Computed values

We ran PBEsol on Al3 Ga1 O6 (R3, No. 146) (uniaxially strained by +2% along [11-20]) (remark: doubtful) and found that its hole mass (harmonic mean over directions) is 1.701 m_e.
When Se8 Ti1 Zr3 (I-42m, No. 121) is calculated with PBEsol (remark: doubtful: the gap is so narrow that the bands may be inverted), the hole mass (harmonic mean over directions) is 0.282 m_e.
When Mg1 O4 Si1 Zn1 (I2_12_12_1, No. 24) is calculated with PBEsol+D3, the hole mass (harmonic mean over directions) is 3.175 m_e.
We ran PBEsol on Mg1 O2 Zn1 (R-3m, No. 166) (uniaxially strained by +1.2% along [0001]) and found that its hole mass (harmonic mean over directions) is 1.071 m_e.
We ran PBEsol on Ba2 O6 Sn1 Zr1 (P4/mmm, No. 123) (remark: doubtful) and found that its hole mass (harmonic mean over directions) is 1.108 m_e.
We ran PBEsol on KH2PO3Te (Cm) (+2.4% uniaxial strain along [010], other dimensions held) (remark: doubtful) and found that its hole mass (harmonic mean over directions) is 1.712 m_e.
We ran rSCAN on CuAu-ordered GaAlAs2 (P-4m2, No. 115) (biaxially strained by -1.5% in the (001) plane) and found that its hole mass (harmonic mean over directions) is 0.194 m_e, its energy relative to the unstrained cell is 4.749 meV/atom and its mean in-plane stress, positive in tension is -1.982 GPa.
We ran PBEsol+D3 on Al2 Ga1 N2 P1 (P2_1, No. 4) (uniaxially strained by +1% along [100]) (remark: doubtful) and found that its hole mass (harmonic mean over directions) is 0.465 m_e.
When NaMg4LaP4 (P2/m) is calculated with PBEsol+D3(BJ), the hole mass (harmonic mean over directions) is 0.358 m_e.
We ran r2SCAN on Hf1 O8 Si1 Ti1 Zr1 (P2, No. 3) (+2% (100) biaxial strain, out-of-plane dimension fixed) (remark: doubtful) and found that its hole mass (harmonic mean over directions) is 3.042 m_e and its energy relative to the unstrained cell is 12.04 meV/atom.
When Ge1 Mg2 O6 Ti1 (R3, No. 146) (in the Mg2SnGeO6 lattice) is calculated with PBEsol (remark: doubtful), the hole mass (harmonic mean over directions) is 1.975 m_e.
We ran PBEsol on Al1 Ga1 In1 Lu1 O6 (Cm, No. 8) (+2.4% axial strain along [010] at fixed cross-section) (remark: doubtful) and found that its hole mass (harmonic mean over directions) is 2.232 m_e.
We ran PBEsol on Cd1 S3 Se3 Sn3 Zn2 (P31m, No. 157) (remark: doubtful) and found that its hole mass (harmonic mean over directions) is 0.554 m_e.
When WMoSe2Te2 (P3m1) (-0.5% biaxial strain in the (0001) plane) is calculated with optB88-vdW, the hole mass (harmonic mean over directions) is 1.109 m_e, the energy relative to the unstrained cell is 0.755 meV/atom and the mean in-plane stress, positive in tension is -1.002 GPa.
We ran r2SCAN on YLuO3 (P3m1) (-2% biaxial strain in the (0001) plane) and found that its hole mass (harmonic mean over directions) is 0.958 m_e and its mean in-plane stress, positive in tension is -6.599 GPa.
When GeBi2Sb2Te7 (P3m1) (+1.5% biaxial strain in the (0001) plane) is calculated with rev-vdW-DF2 (remark: doubtful: the gap is so narrow that the bands may be inverted), the hole mass (harmonic mean over directions) is 0.069 m_e.
When Mg1 Pb2 S2 Se1 (P3m1, No. 156) is calculated with revPBE, the hole mass (harmonic mean over directions) is 0.244 m_e.
We ran r2SCAN on Ca1 O6 Sn2 Sr1 (Fm-3m, No. 225) (at a pressure of 5 GPa) (remark: doubtful) and found that its hole mass (harmonic mean over directions) is 1.013 m_e.
We ran r2SCAN on Cu7 Na1 O4 (C2/m, No. 12) and found that its hole mass (harmonic mean over directions) is 0.767 m_e.
When Ca1 Cl6 Pb1 Sn1 (P312, No. 149) (biaxially strained by -1.2% in the (0001) plane) is calculated with PBEsol, the hole mass (harmonic mean over directions) is 0.865 m_e, the energy relative to the unstrained cell is 0.889 meV/atom and the mean in-plane stress, positive in tension is -0.348 GPa.
When Al1 Ga1 In1 N3 (Cc, No. 9) is calculated with PBEsol, the hole mass (harmonic mean over directions) is 0.456 m_e.
We ran optB88-vdW on a two-dimensional (2D) nanosheet of PdTe2 (palladium ditelluride) (remark: doubtful) and found that its hole mass (harmonic mean over directions) is 0.433 m_e.
When Ge2 S5 Sc2 (P-3m1, No. 164) is calculated with vdW-DF-cx, the hole mass (harmonic mean over directions) is 0.496 m_e.
When Mg1 O8 Ta2 Zr1 (Cm, No. 8) (biaxially strained by +3% in the (001) plane) is calculated with PBE (remark: doubtful), the hole mass (harmonic mean over directions) is 1.317 m_e and the energy relative to the unstrained cell is 20.17 meV/atom.